DFT results

## HfWO4 [Pmn21]
r2SCAN results
density of states within about 0.4 eV of the Fermi energy: 0.338 states/eV per atom